DFT results

Crystal  System  Theory  Quadrupole coupling constant CQ(²⁷Al) [MHz]  Voronoi spin population of the atom [electrons]
2H-aluminium nitride  Os-for-Al substitution, charge +2, spin 1/2, about Cs symmetry, nucleus: Al with 4 N at 1.85 to 1.97 Å, 3.15 Å from the atom with the most spin, mean of 2 alike  r2SCAN on HSE06 geometries  9.18  0.009